Relaxed structures from a DFT study of interstitial C at the 1/2⟨110⟩ edge dislocation in Ag (Fm-3m)

They can include metastable forms and reference structures, such as a clean host or a free molecule. Learned potentials proposed many of the starting structures, and made any amorphous part.

The defect in the dipole's cell (Ag744C), relaxed in PBEsol with the first 496 atoms held:
745
Lattice="44.7243 0 0 0.0742 28.0606 2.4825 0 0 9.93" pbc="T T T"
Ag 2.851 1.278 0.74
Ag 17.828 1.309 0.727
Ag 5.831 1.37 0.713
Ag 8.823 1.406 0.7
Ag 11.834 1.407 0.698
Ag 14.84 1.382 0.706
Ag 21.371 8.113 0.733
Ag 26.768 0.944 0.816
Ag 23.794 1.052 0.793
Ag 20.813 1.187 0.76
Ag 2.205 8.219 0.763
Ag 18.615 8.267 0.823
Ag 4.942 8.344 0.886
Ag 15.89 8.344 0.969
Ag 7.666 8.354 1.034
Ag 10.408 8.318 1.119
Ag 13.159 8.323 1.093
Ag 7.291 3.689 1.427
Ag 10.323 3.689 1.405
Ag 13.361 3.683 1.412
Ag 16.388 3.652 1.448
Ag 22.384 3.413 1.539
Ag 1.283 3.509 1.516
Ag 19.396 3.549 1.497
Ag 4.277 3.631 1.471
Ag 28.517 10.221 1.529
Ag 31.339 10.193 1.513
Ag 34.165 10.188 1.512
Ag 36.99 10.206 1.524
Ag 39.812 10.262 1.542
Ag 28.304 3.215 1.581
Ag 25.353 3.294 1.567
Ag 25.702 10.288 1.553
Ag 22.903 10.407 1.585
Ag 42.62 10.367 1.566
Ag 0.684 10.513 1.605
Ag 20.121 10.562 1.635
Ag 25.831 17.373 1.585
Ag 3.462 10.659 1.667
Ag 6.243 10.733 1.748
Ag 17.342 10.686 1.708
Ag 23.053 17.515 1.652
Ag 3.353 17.748 1.724
Ag 20.268 17.665 1.696
Ag 6.171 17.817 1.743
Ag 14.646 17.824 1.748
Ag 17.464 17.769 1.726
Ag 9.02 10.729 1.817
Ag 11.79 10.718 1.832
Ag 14.562 10.723 1.789
Ag 8.997 17.844 1.758
Ag 11.822 17.844 1.761
Ag 8.808 5.973 2.09
Ag 11.844 5.965 2.076
Ag 14.892 5.957 2.115
Ag 17.975 5.896 2.209
Ag 5.738 5.956 2.161
Ag 23.972 5.651 2.331
Ag 44.409 5.737 2.311
Ag 21.005 5.773 2.288
Ag 2.676 5.865 2.253
Ag 32.761 12.556 2.338
Ag 29.819 5.511 2.363
Ag 26.904 5.562 2.354
Ag 27.154 12.611 2.386
Ag 29.958 12.569 2.353
Ag 24.356 12.707 2.422
Ag 43.964 12.809 2.443
Ag 7.437 27.154 2.445
Ag 10.408 27.176 2.444
Ag 13.383 27.163 2.445
Ag 21.567 12.853 2.458
Ag 2.026 12.96 2.481
Ag 18.78 12.996 2.5
Ag 4.818 13.067 2.527
Ag 24.57 19.807 2.48
Ag 25.29 26.754 2.535
Ag 22.306 26.885 2.501
Ag 19.326 27.015 2.471
Ag 4.472 27.089 2.455
Ag 16.354 27.112 2.452
Ag 7.614 13.105 2.576
Ag 10.404 13.104 2.605
Ag 13.193 13.098 2.594
Ag 15.985 13.076 2.55
Ag 21.801 19.961 2.551
Ag 4.688 20.14 2.578
Ag 18.983 20.08 2.573
Ag 7.549 20.188 2.581
Ag 10.413 20.203 2.584
Ag 13.275 20.193 2.583
Ag 16.134 20.155 2.579
Ag 4.34 1.331 3.207
Ag 19.32 1.252 3.226
Ag 7.325 1.394 3.187
Ag 10.328 1.41 3.181
Ag 13.339 1.399 3.183
Ag 16.335 1.353 3.197
Ag 31.307 7.837 3.17
Ag 34.17 7.833 3.171
Ag 25.595 7.933 3.179
Ag 28.447 7.867 3.174
Ag 37.033 7.854 3.174
Ag 39.893 7.911 3.177
Ag 22.768 8.042 3.195
Ag 42.737 8.008 3.181
Ag 0.821 8.142 3.21
Ag 28.582 14.949 3.192
Ag 25.787 15.014 3.243
Ag 25.282 0.993 3.289
Ag 22.304 1.118 3.26
Ag 19.987 8.192 3.252
Ag 3.578 8.291 3.299
Ag 22.998 15.146 3.287
Ag 20.211 15.298 3.324
Ag 17.251 8.322 3.375
Ag 6.304 8.363 3.445
Ag 3.395 15.386 3.351
Ag 17.415 15.407 3.36
Ag 6.198 15.457 3.383
Ag 9.004 15.478 3.409
Ag 11.808 15.476 3.415
Ag 14.612 15.46 3.395
Ag 20.63 22.358 3.43
Ag 6.052 22.502 3.391
Ag 8.961 22.537 3.387
Ag 11.866 22.54 3.388
Ag 14.774 22.515 3.392
Ag 17.692 22.455 3.404
Ag 14.527 8.338 3.522
Ag 23.609 22.231 3.481
Ag 9.034 8.334 3.572
Ag 11.785 8.315 3.603
Ag 5.781 3.67 3.93
Ag 8.806 3.692 3.894
Ag 11.843 3.686 3.887
Ag 14.876 3.675 3.91
Ag 23.871 3.349 4.037
Ag 20.892 3.481 4.002
Ag 2.778 3.575 3.977
Ag 17.894 3.609 3.955
Ag 27.108 10.249 4.022
Ag 29.928 10.204 4.002
Ag 32.752 10.188 3.993
Ag 35.578 10.193 3.999
Ag 38.402 10.228 4.015
Ag 24.3 10.341 4.05
Ag 41.218 10.309 4.035
Ag 27.222 17.332 4.026
Ag 26.83 3.249 4.058
Ag 44.016 10.436 4.065
Ag 21.511 10.482 4.09
Ag 2.073 10.59 4.115
Ag 24.442 17.438 4.104
Ag 18.733 10.634 4.151
Ag 4.852 10.708 4.189
Ag 15.952 10.715 4.233
Ag 21.663 17.594 4.159
Ag 18.868 17.723 4.195
Ag 4.76 17.789 4.216
Ag 7.584 17.835 4.234
Ag 10.41 17.846 4.244
Ag 13.234 17.837 4.239
Ag 16.056 17.802 4.22
Ag 22.225 24.591 4.223
Ag 19.252 24.716 4.192
Ag 4.529 24.784 4.176
Ag 7.472 24.844 4.168
Ag 16.298 24.805 4.175
Ag 10.412 24.866 4.168
Ag 13.353 24.854 4.169
Ag 7.633 10.738 4.27
Ag 10.406 10.721 4.314
Ag 13.175 10.72 4.3
Ag 25.218 24.456 4.268
Ag 16.433 5.937 4.64
Ag 7.278 5.972 4.6
Ag 10.327 5.968 4.559
Ag 13.363 5.963 4.571
Ag 19.499 5.839 4.736
Ag 4.199 5.92 4.693
Ag 28.363 5.532 4.842
Ag 31.273 5.498 4.847
Ag 25.441 5.602 4.827
Ag 22.495 5.708 4.795
Ag 42.932 5.678 4.812
Ag 1.173 5.801 4.769
Ag 31.359 12.56 4.825
Ag 28.556 12.584 4.85
Ag 25.754 12.651 4.886
Ag 42.57 12.736 4.909
Ag 22.96 12.776 4.922
Ag 0.633 12.886 4.944
Ag 25.937 19.738 4.901
Ag 5.954 27.127 4.931
Ag 14.869 27.143 4.93
Ag 17.839 27.069 4.942
Ag 8.922 27.17 4.926
Ag 11.896 27.174 4.927
Ag 20.174 12.93 4.96
Ag 3.421 13.022 4.986
Ag 17.383 13.045 5.007
Ag 6.216 13.094 5.035
Ag 23.192 19.886 5.006
Ag 20.397 20.026 5.048
Ag 23.798 26.817 5.001
Ag 20.815 26.952 4.968
Ag 9.01 13.107 5.078
Ag 11.798 13.101 5.087
Ag 14.588 13.092 5.058
Ag 17.561 20.123 5.059
Ag 6.118 20.168 5.062
Ag 8.981 20.199 5.065
Ag 11.844 20.201 5.067
Ag 14.705 20.178 5.064
Ag 20.813 1.187 5.725
Ag 2.851 1.278 5.705
Ag 17.828 1.309 5.692
Ag 5.831 1.37 5.678
Ag 8.823 1.406 5.665
Ag 11.834 1.407 5.663
Ag 14.84 1.382 5.671
Ag 29.877 7.848 5.654
Ag 32.739 7.832 5.652
Ag 35.602 7.84 5.655
Ag 27.019 7.895 5.659
Ag 38.464 7.878 5.658
Ag 24.177 7.982 5.667
Ag 41.318 7.954 5.66
Ag 21.371 8.113 5.698
Ag 44.147 8.07 5.673
Ag 2.206 8.219 5.728
Ag 27.184 14.973 5.7
Ag 24.391 15.073 5.749
Ag 26.768 0.944 5.781
Ag 23.794 1.052 5.758
Ag 18.615 8.267 5.788
Ag 21.605 15.224 5.789
Ag 1.997 15.329 5.818
Ag 4.796 15.429 5.849
Ag 18.814 15.36 5.824
Ag 4.942 8.344 5.851
Ag 15.89 8.344 5.934
Ag 16.013 15.44 5.86
Ag 7.601 15.472 5.88
Ag 10.407 15.479 5.898
Ag 13.21 15.471 5.89
Ag 22.113 22.297 5.934
Ag 19.157 22.411 5.897
Ag 4.594 22.471 5.879
Ag 7.507 22.523 5.871
Ag 10.414 22.542 5.87
Ag 13.32 22.531 5.872
Ag 16.231 22.489 5.879
Ag 7.666 8.354 5.999
Ag 25.123 22.168 6.002
Ag 10.408 8.318 6.084
Ag 13.159 8.323 6.058
Ag 4.277 3.631 6.436
Ag 7.291 3.689 6.392
Ag 10.324 3.689 6.37
Ag 13.361 3.683 6.378
Ag 16.388 3.652 6.413
Ag 28.304 3.215 6.546
Ag 25.353 3.294 6.532
Ag 22.384 3.413 6.504
Ag 1.283 3.509 6.481
Ag 19.396 3.549 6.462
Ag 28.517 10.221 6.494
Ag 31.34 10.193 6.478
Ag 34.165 10.188 6.477
Ag 36.99 10.206 6.489
Ag 25.702 10.289 6.518
Ag 39.812 10.262 6.507
Ag 42.62 10.367 6.531
Ag 25.831 17.373 6.55
Ag 22.903 10.407 6.55
Ag 0.684 10.512 6.57
Ag 20.121 10.562 6.6
Ag 3.462 10.659 6.632
Ag 23.053 17.515 6.617
Ag 8.942 24.859 6.65
Ag 6.243 10.733 6.713
Ag 17.343 10.687 6.673
Ag 3.353 17.748 6.689
Ag 20.268 17.665 6.661
Ag 6.171 17.817 6.708
Ag 8.997 17.844 6.723
Ag 11.822 17.844 6.725
Ag 14.646 17.824 6.713
Ag 17.464 17.769 6.691
Ag 23.719 24.522 6.727
Ag 20.736 24.657 6.689
Ag 6.001 24.819 6.653
Ag 14.825 24.834 6.654
Ag 17.773 24.765 6.664
Ag 11.883 24.864 6.651
Ag 9.02 10.73 6.781
Ag 11.79 10.718 6.797
Ag 14.563 10.723 6.754
Ag 11.843 5.965 7.041
Ag 5.738 5.956 7.126
Ag 8.807 5.973 7.055
Ag 14.893 5.957 7.08
Ag 2.676 5.865 7.218
Ag 17.974 5.896 7.174
Ag 29.819 5.511 7.328
Ag 26.904 5.562 7.319
Ag 23.972 5.651 7.296
Ag 44.409 5.737 7.276
Ag 21.005 5.773 7.252
Ag 29.958 12.569 7.318
Ag 32.761 12.556 7.303
Ag 27.154 12.611 7.351
Ag 24.356 12.707 7.386
Ag 43.964 12.809 7.408
Ag 21.567 12.853 7.423
Ag 2.026 12.96 7.446
Ag 24.57 19.807 7.445
Ag 19.326 27.015 7.436
Ag 4.472 27.089 7.42
Ag 16.354 27.112 7.416
Ag 7.437 27.154 7.41
Ag 10.408 27.176 7.409
Ag 13.383 27.163 7.411
Ag 18.78 12.996 7.465
Ag 4.818 13.067 7.492
Ag 7.614 13.105 7.541
Ag 15.985 13.076 7.515
Ag 21.801 19.961 7.516
Ag 4.688 20.14 7.543
Ag 18.983 20.08 7.538
Ag 7.549 20.188 7.546
Ag 10.413 20.203 7.549
Ag 13.275 20.193 7.548
Ag 16.134 20.155 7.544
Ag 25.29 26.754 7.5
Ag 22.306 26.885 7.466
Ag 10.404 13.104 7.57
Ag 13.192 13.098 7.559
Ag 10.327 1.41 8.146
Ag 13.339 1.398 8.148
Ag 31.307 7.837 8.135
Ag 34.17 7.833 8.136
Ag 25.595 7.933 8.144
Ag 28.447 7.867 8.139
Ag 37.033 7.854 8.139
Ag 39.893 7.911 8.141
Ag 42.737 8.008 8.146
Ag 22.304 1.118 8.225
Ag 4.34 1.331 8.172
Ag 19.32 1.252 8.191
Ag 7.325 1.394 8.152
Ag 16.335 1.353 8.162
Ag 22.768 8.043 8.16
Ag 0.821 8.142 8.175
Ag 19.987 8.192 8.217
Ag 28.582 14.949 8.157
Ag 25.787 15.014 8.208
Ag 25.282 0.993 8.254
Ag 3.578 8.291 8.264
Ag 17.251 8.322 8.34
Ag 22.998 15.146 8.252
Ag 20.211 15.298 8.289
Ag 3.395 15.386 8.316
Ag 17.414 15.407 8.325
Ag 6.198 15.457 8.348
Ag 6.304 8.363 8.41
Ag 9.004 15.478 8.374
Ag 11.808 15.476 8.38
Ag 14.612 15.46 8.36
Ag 23.609 22.231 8.445
Ag 20.63 22.358 8.395
Ag 6.052 22.502 8.356
Ag 8.961 22.537 8.352
Ag 11.866 22.54 8.353
Ag 14.774 22.515 8.357
Ag 17.692 22.455 8.369
Ag 9.034 8.333 8.537
Ag 14.527 8.338 8.487
Ag 11.785 8.315 8.568
Ag 2.778 3.575 8.942
Ag 17.894 3.609 8.92
Ag 5.782 3.67 8.895
Ag 8.805 3.692 8.86
Ag 11.843 3.686 8.852
Ag 14.877 3.675 8.874
Ag 26.83 3.249 9.023
Ag 23.871 3.349 9.002
Ag 20.893 3.481 8.967
Ag 27.108 10.249 8.987
Ag 29.928 10.204 8.967
Ag 32.752 10.188 8.958
Ag 35.578 10.193 8.964
Ag 38.402 10.228 8.98
Ag 24.3 10.341 9.015
Ag 41.218 10.309 9
Ag 44.016 10.436 9.03
Ag 27.222 17.332 8.99
Ag 21.51 10.483 9.055
Ag 2.073 10.59 9.08
Ag 18.732 10.634 9.116
Ag 24.442 17.438 9.068
Ag 21.663 17.594 9.123
Ag 4.529 24.783 9.141
Ag 7.472 24.844 9.133
Ag 16.298 24.805 9.14
Ag 10.413 24.866 9.133
Ag 13.353 24.854 9.134
Ag 4.852 10.708 9.154
Ag 7.633 10.737 9.235
Ag 15.952 10.715 9.198
Ag 18.868 17.723 9.159
Ag 4.761 17.789 9.18
Ag 7.584 17.835 9.198
Ag 10.41 17.847 9.208
Ag 13.234 17.837 9.203
Ag 16.056 17.802 9.184
Ag 25.218 24.456 9.233
Ag 22.225 24.591 9.188
Ag 19.252 24.716 9.157
Ag 10.405 10.721 9.279
Ag 13.175 10.721 9.265
Ag 10.328 5.968 9.524
Ag 13.363 5.963 9.535
Ag 16.434 5.937 9.606
Ag 7.278 5.973 9.566
Ag 1.173 5.801 9.734
Ag 19.5 5.839 9.701
Ag 4.199 5.92 9.658
Ag 28.363 5.532 9.807
Ag 31.273 5.498 9.812
Ag 25.441 5.602 9.792
Ag 22.495 5.708 9.76
Ag 42.932 5.678 9.777
Ag 28.556 12.584 9.816
Ag 31.36 12.56 9.79
Ag 25.754 12.651 9.851
Ag 42.57 12.736 9.874
Ag 22.961 12.776 9.887
Ag 0.633 12.886 9.909
Ag 20.174 12.93 9.925
Ag 25.937 19.739 9.865
Ag 20.815 26.952 9.932
Ag 5.954 27.127 9.895
Ag 14.869 27.143 9.894
Ag 17.839 27.069 9.906
Ag 8.921 27.17 9.89
Ag 11.896 27.174 9.892
Ag 3.421 13.022 9.951
Ag 17.383 13.045 9.972
Ag 6.216 13.094 10
Ag 9.01 13.106 10.043
Ag 14.588 13.092 10.023
Ag 23.192 19.886 9.97
Ag 20.397 20.026 10.012
Ag 17.561 20.123 10.023
Ag 6.118 20.168 10.026
Ag 8.981 20.199 10.029
Ag 11.844 20.201 10.031
Ag 14.705 20.178 10.028
Ag 23.798 26.817 9.965
Ag 11.798 13.101 10.052
Ag 29.877 7.848 10.619
Ag 32.739 7.832 10.617
Ag 35.602 7.84 10.62
Ag 27.019 7.895 10.624
Ag 38.464 7.878 10.623
Ag 24.177 7.982 10.632
Ag 41.318 7.954 10.625
Ag 44.147 8.07 10.638
Ag 27.184 14.973 10.664
Ag 24.391 15.073 10.713
Ag 21.605 15.224 10.753
Ag 1.997 15.329 10.782
Ag 4.796 15.429 10.813
Ag 16.014 15.439 10.824
Ag 18.814 15.36 10.788
Ag 7.601 15.472 10.844
Ag 4.595 22.471 10.843
Ag 7.507 22.523 10.835
Ag 10.414 22.542 10.834
Ag 13.32 22.531 10.836
Ag 16.231 22.489 10.843
Ag 10.406 15.479 10.862
Ag 13.21 15.471 10.854
Ag 22.113 22.297 10.898
Ag 19.158 22.411 10.861
Ag 25.123 22.168 10.966
Ag 6.002 24.819 11.617
Ag 14.825 24.834 11.618
Ag 17.773 24.765 11.628
Ag 8.943 24.859 11.614
Ag 11.883 24.864 11.615
Ag 23.719 24.522 11.691
Ag 20.736 24.657 11.653
Ag 29.735 0.885 0.825
Ag 32.707 0.864 0.822
Ag 35.683 0.871 0.818
Ag 38.651 0.924 0.81
Ag 41.622 1.026 0.796
Ag 44.598 1.153 0.773
Ag 43.031 3.381 1.549
Ag 31.246 3.178 1.584
Ag 34.189 3.174 1.581
Ag 37.128 3.203 1.579
Ag 40.071 3.273 1.569
Ag 39.716 17.332 1.585
Ag 42.491 17.48 1.654
Ag 0.551 17.629 1.697
Ag 32.774 19.717 2.145
Ag 30.026 19.696 2.211
Ag 35.525 19.687 2.188
Ag 41.462 5.626 2.342
Ag 27.3 19.696 2.347
Ag 32.728 5.493 2.364
Ag 35.632 5.505 2.364
Ag 38.541 5.548 2.36
Ag 35.565 12.555 2.35
Ag 38.371 12.584 2.38
Ag 41.173 12.669 2.411
Ag 38.248 19.627 2.351
Ag 40.976 19.774 2.492
Ag 40.28 26.735 2.527
Ag 43.264 26.856 2.508
Ag 1.509 26.984 2.481
Ag 43.75 19.924 2.554
Ag 1.842 20.05 2.572
Ag 31.263 26.636 2.57
Ag 34.274 26.633 2.558
Ag 37.285 26.648 2.558
Ag 28.27 26.668 2.562
C 37.33 23.165 2.722
Ag 1.363 1.217 3.239
Ag 31.375 14.933 3.153
Ag 34.163 14.931 3.152
Ag 36.953 14.925 3.19
Ag 39.751 14.977 3.24
Ag 28.249 0.91 3.305
Ag 31.218 0.873 3.31
Ag 34.188 0.876 3.307
Ag 37.169 0.9 3.299
Ag 40.144 0.981 3.29
Ag 43.11 1.087 3.269
Ag 42.542 15.104 3.281
Ag 0.602 15.26 3.319
Ag 0.211 22.323 3.43
Ag 3.14 22.429 3.402
Ag 41.973 22.196 3.475
Ag 38.974 22.036 3.588
Ag 26.649 22.116 3.563
Ag 29.719 22.069 3.648
Ag 35.727 22.038 3.705
Ag 32.743 22.069 3.676
Ag 30 17.307 3.949
Ag 32.773 17.317 3.92
Ag 35.545 17.305 3.947
Ag 41.552 3.325 4.045
Ag 44.518 3.443 4.017
Ag 38.323 17.296 4.03
Ag 29.774 3.193 4.066
Ag 32.715 3.175 4.067
Ag 35.659 3.185 4.065
Ag 38.599 3.235 4.059
Ag 41.105 17.393 4.107
Ag 43.882 17.557 4.16
Ag 1.949 17.694 4.194
Ag 43.344 24.559 4.224
Ag 1.582 24.685 4.195
Ag 28.223 24.37 4.313
Ag 31.242 24.353 4.341
Ag 40.367 24.438 4.275
Ag 34.253 24.364 4.359
Ag 37.322 24.416 4.442
Ag 31.395 19.707 4.648
Ag 34.153 19.724 4.633
Ag 34.18 5.495 4.847
Ag 37.086 5.52 4.847
Ag 40 5.582 4.835
Ag 34.164 12.556 4.823
Ag 36.968 12.566 4.847
Ag 28.661 19.685 4.757
Ag 36.897 19.669 4.751
Ag 39.773 12.62 4.878
Ag 39.628 19.685 4.919
Ag 2.992 27.041 4.949
Ag 42.366 19.849 5.014
Ag 26.779 26.704 5.033
Ag 38.803 26.708 5.041
Ag 41.772 26.793 4.999
Ag 44.746 26.92 4.977
Ag 0.431 19.992 5.05
Ag 3.264 20.099 5.058
Ag 29.766 26.648 5.052
Ag 32.763 26.639 5.05
Ag 35.763 26.66 5.059
Ag 29.978 14.936 5.65
Ag 32.766 14.927 5.629
Ag 35.557 14.928 5.648
Ag 44.599 1.152 5.738
Ag 38.352 14.946 5.698
Ag 41.147 15.033 5.745
Ag 29.733 0.886 5.792
Ag 32.708 0.864 5.791
Ag 35.687 0.865 5.779
Ag 38.65 0.919 5.772
Ag 41.623 1.027 5.764
Ag 43.933 15.184 5.783
Ag 43.466 22.263 5.93
Ag 1.68 22.38 5.896
Ag 40.48 22.128 5.989
Ag 28.184 22.084 6.092
Ag 37.341 22.065 6.136
Ag 31.231 22.066 6.151
Ag 34.244 22.064 6.169
Ag 31.383 17.308 6.409
Ag 34.152 17.305 6.403
Ag 31.247 3.177 6.549
Ag 34.191 3.17 6.546
Ag 37.128 3.196 6.547
Ag 40.07 3.271 6.534
Ag 43.031 3.38 6.515
Ag 28.611 17.311 6.467
Ag 36.93 17.289 6.469
Ag 39.716 17.333 6.556
Ag 42.49 17.479 6.618
Ag 0.551 17.63 6.663
Ag 41.86 24.493 6.725
Ag 0.107 24.626 6.691
Ag 3.059 24.74 6.667
Ag 35.776 24.346 6.841
Ag 26.717 24.405 6.773
Ag 29.727 24.355 6.814
Ag 32.746 24.351 6.83
Ag 38.877 24.383 6.795
Ag 32.765 19.707 7.111
Ag 35.513 19.684 7.147
Ag 30.023 19.696 7.175
Ag 32.728 5.492 7.33
Ag 35.633 5.503 7.329
Ag 38.541 5.546 7.324
Ag 41.462 5.625 7.308
Ag 35.566 12.553 7.313
Ag 38.373 12.583 7.343
Ag 27.299 19.696 7.312
Ag 38.246 19.663 7.302
Ag 41.175 12.668 7.376
Ag 1.508 26.984 7.445
Ag 40.979 19.77 7.46
Ag 43.749 19.927 7.522
Ag 1.842 20.05 7.539
Ag 31.263 26.636 7.537
Ag 34.264 26.634 7.53
Ag 37.29 26.637 7.504
Ag 28.271 26.668 7.528
Ag 40.292 26.738 7.498
Ag 43.26 26.855 7.473
Ag 31.372 14.931 8.117
Ag 34.158 14.916 8.114
Ag 40.132 0.972 8.249
Ag 43.107 1.087 8.234
Ag 1.362 1.217 8.205
Ag 36.954 14.916 8.152
Ag 39.753 14.972 8.205
Ag 42.541 15.108 8.246
Ag 28.252 0.908 8.271
Ag 31.224 0.867 8.273
Ag 34.202 0.862 8.264
Ag 37.168 0.883 8.265
Ag 0.601 15.26 8.284
Ag 41.982 22.198 8.433
Ag 0.214 22.325 8.394
Ag 3.139 22.429 8.369
Ag 26.649 22.116 8.529
Ag 38.972 22.082 8.481
Ag 35.781 22.042 8.604
Ag 29.715 22.069 8.612
Ag 32.743 22.062 8.64
Ag 29.999 17.308 8.916
Ag 32.766 17.305 8.883
Ag 35.532 17.27 8.902
Ag 29.777 3.191 9.03
Ag 32.72 3.17 9.03
Ag 35.66 3.181 9.028
Ag 38.597 3.231 9.023
Ag 41.547 3.323 9.009
Ag 44.516 3.443 8.982
Ag 38.323 17.283 8.987
Ag 41.1 17.402 9.073
Ag 43.878 17.56 9.126
Ag 1.949 17.694 9.159
Ag 37.338 24.334 9.244
Ag 40.376 24.435 9.23
Ag 43.35 24.562 9.189
Ag 1.586 24.686 9.161
Ag 31.237 24.35 9.306
Ag 34.264 24.341 9.3
Ag 28.219 24.371 9.28
Ag 31.392 19.707 9.615
Ag 34.14 19.698 9.597
Ag 36.865 19.604 9.678
Ag 28.66 19.687 9.722
Ag 34.18 5.495 9.811
Ag 37.086 5.521 9.81
Ag 39.999 5.582 9.799
Ag 34.164 12.551 9.789
Ag 36.969 12.561 9.811
Ag 39.774 12.618 9.844
Ag 39.59 19.707 9.87
Ag 44.747 26.921 9.942
Ag 2.991 27.041 9.914
Ag 42.346 19.854 9.981
Ag 0.424 19.992 10.015
Ag 3.262 20.099 10.023
Ag 29.767 26.646 10.017
Ag 32.77 26.628 10.016
Ag 35.786 26.625 9.991
Ag 26.78 26.705 9.998
Ag 38.784 26.678 9.978
Ag 41.773 26.792 9.969
Ag 29.979 14.938 10.617
Ag 32.767 14.927 10.595
Ag 35.556 14.918 10.613
Ag 38.353 14.939 10.662
Ag 41.148 15.034 10.709
Ag 43.934 15.185 10.748
Ag 37.426 21.956 10.91
Ag 40.498 22.126 10.935
Ag 43.46 22.263 10.896
Ag 1.676 22.38 10.862
Ag 34.247 22.047 11.105
Ag 28.188 22.085 11.06
Ag 31.237 22.068 11.116
Ag 28.612 17.311 11.432
Ag 31.387 17.312 11.377
Ag 34.155 17.305 11.37
Ag 36.928 17.277 11.429
Ag 3.059 24.739 11.632
Ag 26.717 24.404 11.74
Ag 35.757 24.351 11.733
Ag 38.892 24.39 11.702
Ag 41.859 24.497 11.693
Ag 0.105 24.626 11.656
Ag 32.759 24.35 11.791
Ag 29.731 24.356 11.778
